Computed values

DFT (PBEsol) gives the band of the symmetric N-C stretch of CH3 bonded to N (mixed with the rock of CH3 bonded to N; Si-N stretch of N bonded to two C and Si; the higher in wavenumber of 2 such; one mode per cell) at the reacting site after the step O-H* + SiMe2(NMe2)2 → O-SiMe(NMe2)2* + CH4 on Q³ α-cristobalite SiO2(101) surface (4.9 SiOH nm⁻²) (1.6 nm² cell) (remark: such values missed their lab check in r2SCAN+rVV10; the product may have lower forms) a harmonic wavenumber of 997 cm-1.